{"compound": "La₃Pd₅Al₆", "space_group": "Pmmn", "method": "r²SCAN", "states at the Fermi level [per eV per atom]": 0.47}